Calculated properties

formula & space group & system & method & mean screening shift of B 1s [eV] \\
\hline
AlB2BiO6 & C2 & element: B & r²SCAN & 3.03 \\